Calculated properties

We ran r2SCAN+rVV10 on the etch step F2(g) → F (on a further Ge and a further Si) + F (on the site's own Si), with the surface's Ge-Si parted (the first reaction of F2 near the Si-Ge dimer bond of (*GeH)(*Si)2SiH) on Si0.5Ge0.5(100)-(2×1):H (one H per dimer atom) (at a site with one Si that starts bonded to H at 1.49, Si at 2.35, Si at 2.36 and Ge at 2.46 Å, 1.22 nm² cell) (remark: this method missed its lab check on barriers; another bond may react more easily; no saddle was found; one random arrangement of the alloy) and found that its activation energy relative to the start of the reaction path is 0.00 eV. When thermal ALD of Ir on Ir(111) from Ir(CH2CHCH2)(CO)3, then O2, then NH3 (doses: 10 Pa for 2 s then 100 Pa for 10 s then 100 Pa for 10 s, with 5 s purges) is calculated with a mean-field microkinetic model on rev-vdW-DF2 (worse than guessing on published processes) (remark: this model missed its lab check; the model has no sink for the precursor's carbon, so any that stays limits growth; by-products leave only because the model's crowding weakens their binding; self-limited growth; growth that counts as self-limited may still rise with the dose), the net areal density of Ir atoms added per cycle at 200 °C is 13 atoms/nm². We ran ωB97M-V//r2SCAN+rVV10 on the ligand transfer F* + B(CH3)3 → CH3* + BF(CH3)2, which hands CH3 to a top In atom (originally bonded to 6 F) on (01-12) facet of InF3 (cell area 1.17 nm²) (remark: r2SCAN+rVV10 missed its lab check on barriers) and found that its Ea from the adsorbed state is 0.13 eV, its transition-state energy relative to the separated reactants is -0.20 eV and its reverse activation barrier relative to the adsorbed products is 0.53 eV. When an O atom (bonded to 4 Zn at 1.88 to 1.99 Å) (the lower in coupling of 2 such) in amorphous InZnO_x (In/Zn = 1/3) (defect-free quenched configuration #6) is calculated with LAK on r2SCAN geometries (remark: such values missed their lab check; a learned potential made the glass), the C_Q (e²qQ/h) of ¹⁷O is -1.42 MHz. We ran rev-vdW-DF2 on N2O* → N2* + O* on EtCp-precovered Mo(110) (2.3 EtCp/nm²) (A = 1.75 nm²) (remark: not checked against measurements; an adsorbed state may be short-lived; it may split as it lands) and found that its energy change of the surface reaction, each species adsorbed on its own is -2.74 eV. We ran RPBE on r2SCAN geometries on Y on Si's site in Ni3Si in Pm-3m (remark: not checked against measurements) and found that its solution energy of Y relative to bulk Y and bulk Si is 1.87 eV. When oxygen interstitial close to the amorphous SiO2/amorphous InGaZnO4 interface (1.2 Å into the amorphous InGaZnO4 from interface 1, bonded to 1 In + 1 O at charge +2, bonded to 2 Ga + 1 In at charge -2) is calculated with HISS (remark: one site in one model; the defect moves or rebonds away from this site; not converged with the cell's size; the same calculation in HSE06 missed its lab check), the effective electron correlation energy, U_eff, of the defect in charge state -1 is -0.97 eV. When the band of the Si-O stretch of OH bonded to Si (mixed with the bend of OH bonded to Si; motion of the slab's own bonds; the higher in wavenumber of 2 such; one mode per cell) at the reacting site before the step O-HfCl2(OH)* + H2O → O-HfCl(OH)2* + HCl (earlier: HfCl4 binds at O-H and loses Cl as HCl, then H2O replaces the grafted group's Cl with OH, releasing HCl) on α-cristobalite SiO2(101) with 4.9 single silanols per nm² (1.6 nm² cell) is calculated with rev-vdW-DF2, the average length of the bonds undergoing the stretching vibration is 1.628 Å. When Al substituting for Ge in alpha-quartz germanium(IV) oxide in P3121 (spin state with total moment 2 μB for defect charge +1 and 1 μB for defect charge 0, metastable form of the defect at charge 0) is calculated with HSE06 (remark: such values missed their lab check), the energy released on relaxing charge state +1 from the equilibrium geometry of charge state 0 to its own is 0.82 eV, the mean number of phonons emitted (Huang–Rhys factor) on relaxing in charge state +1 from the charge 0 geometry is 22, the effective mode energy in charge state +1, one-dimensional +1/0 configuration coordinate is 28 meV, the energy released on relaxing charge state 0 from the equilibrium geometry of charge state +1 to its own is 1.28 eV, the mean number of phonons emitted (Huang–Rhys factor) on relaxing in charge state 0 from the charge +1 geometry is 29 and the effective mode energy in charge state 0, one-dimensional +1/0 configuration coordinate is 38 meV. When Pd substituting for Zn in zincblende zinc monoselenide in F-43m is calculated with r2SCAN, the QTAIM charge of the Pd atom with the defect in the 0 charge state is 0.29 e and the QTAIM charge of the Pd atom with the defect in the -1 charge state is 0.13 e. We ran PBEsol on HfO2:Ca,Nb (6.25 and 12.5 cat%, respectively) in the monoclinic P21/c phase (fully relaxed, single Hf26Nb4Ca2O64 SQS) (remark: not checked against measurements) and found that its ΔE vs. Pca2_1 is -74.6 meV per formula unit. When the complex formed by Al substituting for Si and F substituting for O in hafnium(IV) silicate (HfSiO4) in I41/amd (charge 0, atom: Al with 3 O at 1.70 Å and 1 F at 1.76 Å, part of the defect) is calculated with r2SCAN, the ground-state partial charge on aluminum from Bader analysis is 2.47 e. We ran r2SCAN on Ga_i diffusion in fluorite calcium difluoride (path: the lowest for long-range travel, charge +1) (remark: not checked against measurements) and found that its Em is 1.62 eV. We ran r2SCAN+rVV10 on the reaction B-N + HBr → B-Br + H-N of one molecule with one B-N bond in amorphous SiBCN containing 8 atomic percent hydrogen (modeled as Si28B24N54C8H10) (at one 1.47 Å B–N bond chosen for a low-energy product, with the attacked B bonded to 3 N and the leaving N bonded to 3 B at 96° and 118° to the bond, in the product) (remark: the glass is a bond-switching model; the attacked bond doesn't fully break) and found that its B–N distance (attacked atom to leaving atom) is 1.61 Å, its distance between the attacked B and the Br of the molecule is 2.15 Å, its r(Br_mol···H_transferred) is 3.44 Å and its separation between the departing nitrogen and the hydrogen being transferred is 1.03 Å. When CHF3 adsorbate on a fluorinated anatase TiO2(101) slab with 5.2 nm⁻² terminal F and 5.2 nm⁻² bridging F (molecular adsorbate, areal density 0.86 nm⁻²) is calculated with r2SCAN+rVV10, the surface deformation energy is 0.01 eV, the molecular deformation energy on adsorption is 0.00 eV, the interaction energy of adsorbate and substrate frozen in their adsorbed geometries is -0.27 eV, the non-local van der Waals contribution to the adsorption energy is -0.15 eV, the ΔZPE_ads is 0.02 eV and the highest harmonic ν̃ of the adsorbate is 3116 cm-1. We ran HSE06 on the complex formed by Al substituting for Si and interstitial H in 4H-carborundum (k configuration on the Si sublattice, M(q = -1) = 1 μ_B, M(q = -2) = 0 μ_B) (remark: one charge is never the lowest (negative U); the pair isn't bound at some charges; such energies were too low in their lab check) and found that its Eem^vert (e⁻ capture, initial q = -1) is 0.69 eV, its E_abs for electron photoemission to the conduction band from q = -2 (vertical) is 2.18 eV, its vertical optical emission energy, defect to valence band, charge -2 before capture is 0.96 eV and its vertical optical transition energy for hole ionization at q = -1 is 2.45 eV. When an Al atom (bonded to 3 N at 1.87 to 1.91 Å; 1.9 Å from the defect's centre; 1.0 Å into the Al0.25Ga0.75N from the interface at the N face (000-1) of GaN) at an N vacancy (charge 0; spin moment 1 μB; 1.6 Å into the Al0.25Ga0.75N from the interface at the N face (000-1) of GaN) in a stack of fully strained Al0.25Ga0.75N on (0001) GaN is calculated with PBEsol ΔSCF on HSE06 geometries (remark: atoms' shifts narrowly missed their lab check; one small model of the interface; the alloy is an ordered stand-in; includes a move of the unpaired electrons, which photoemission may not show; the frozen core made Al's shifts 12% off in test molecules), the screening part of ΔBE(Al 2p) vs. avg. BE inside defect-free Al0.25Ga0.75N is -0.62 eV. When gadolinium-doped Hf0.75Zr0.25O2, antipolar orthorhombic phase (Pbca), 6.25% of cation sites doped, 1.56% of oxygen sites vacant as compensation (fully relaxed, single Hf23Zr7Gd2O63 SQS) is calculated with HSE06 on r2SCAN+rVV10 geometries (remark: not checked against measurements; 4f levels left out), the highest occupied level relative to that of the polar Pca2_1 phase, aligned at the anions is -0.12 eV and the conduction-band-minimum shift from the polar Pca21 phase's value, anion-aligned is 0.39 eV. When an O atom (bonded to 3 In and 1 Zn; to 2 In and 1 Zn without the defect; 3.21 Å from the defect) at an O vacancy (charge +2; the missing O was bonded to 2 In and 2 Zn; nearest metals In at 1.8 Å, Zn at 2.0 Å, Zn at 2.3 Å, In at 3.0 Å and Ga at 3.3 Å) in amorphous In-Ga-Zn oxide (In:Ga:Zn = 2:3:1) is calculated with r2SCAN (remark: not checked against measurements; a learned potential made the glass; without the cell's charged background, about 0.2 eV higher per unit of positive charge; with the core hole its sign may differ), the initial-state O 1s binding energy relative to the average for oxygen in the defect-free film is 0.17 eV and the initial-state O 1s core-level shift (CLS) from the same atom's binding energy in the pristine structure is -0.15 eV. We ran rev-vdW-DF2 on the reaction CoCp(CO)2(g) + 4 SiH3Cl(g) → CoSi2(s) + CpH(g) + 2 SiCl2(g) + 2 CO(g) + 11/2 H2(g) (remark: this method missed its lab check, putting depositions too far uphill) and found that its electronic energy of reaction is 2.58 eV, its ΔG_rxn (200 °C, each gas at 1 bar) is -0.99 eV, its ΔG_rxn (300 °C, each gas at 1 bar) is -1.66 eV and its ΔG_rxn (400 °C, each gas at 1 bar) is -2.33 eV. When an O atom (bonded to 1 In and 3 Zn; 2.40 Å from the defect) at an O vacancy (charge 0; the missing O was bonded to 2 In and 2 Zn; nearest metals In at 1.4 Å, Zn at 1.7 Å, In at 2.6 Å, Zn at 2.7 Å and Zn at 3.0 Å) in amorphous InZnO_x (In/Zn = 1/1) is calculated with HSE06 on r2SCAN geometries (remark: such values missed their lab check; a learned potential made the glass; it may ionize in a larger cell), the C_Q (e²qQ/h) of ¹⁷O is 1.18 MHz. We ran LDA on rocksalt MgO with 2 Al_Mg and 2 N_O per 16 f.u. (lowest arrangement found, stress-free, space group Fmmm, pseudocubic axes a ≤ b ≤ c, single domain at 0 K and fixed strain) (remark: the same calculation in r2SCAN+rVV10 missed its lab check; r2SCAN+rVV10 misses the rise in permittivity seen in real (Be,Mg)O films) and found that its average static dielectric constant is 11.8, its static k-value in the a direction is 11.7, its static εr along b is 11.7 and its static relative permittivity along the c axis is 11.9. When B_i diffusion in Ta4N5 in I4/m (least favorable direction for diffusion, contained in the (001) plane) is calculated with RPBE + harmonic transition-state theory on rescaled r2SCAN geometries and vibrations (remark: not checked against measurements; the barrier for three-dimensional diffusion is at rougher settings; one hop wasn't confirmed by a DFT saddle, so a barrier may be higher; a lower path may have been missed; most of the impurity would be trapped at vacancies, so a measured diffusivity would be lower), the log₁₀[D(100 °C)/(m² s⁻¹)] is -48.8, the log₁₀[D(400 °C)/(m² s⁻¹)] is -29.8, the log₁₀[D(800 °C)/(m² s⁻¹)] is -21.0, the Arrhenius activation energy Ea of diffusion at 400 °C is 3.15 eV and the base-10 logarithm of the Arrhenius prefactor for diffusion in m²/s at 400 °C is -6.2. When Co substituting for In in bixbyite diindium trioxide (In sublattice position coordinated by 6 O atoms, mean separation 2.18 Å, total spin magnetization 3 μB (charge state +1), 4 μB (charge state 0), metastable state of the +1 defect) is calculated with HSE06 (remark: such values missed their lab check), the energy released on relaxing charge state +1 from the equilibrium geometry of charge state 0 to its own is 0.70 eV, the mean number of phonons emitted (Huang–Rhys factor) on relaxing in charge state +1 from the charge 0 geometry is 18, the effective mode energy in charge state +1, one-dimensional +1/0 configuration coordinate is 32 meV, the energy released on relaxing charge state 0 from the equilibrium geometry of charge state +1 to its own is 1.10 eV, the mean number of phonons emitted (Huang–Rhys factor) on relaxing in charge state 0 from the charge +1 geometry is 34 and the effective mode energy in charge state 0, one-dimensional +1/0 configuration coordinate is 29 meV.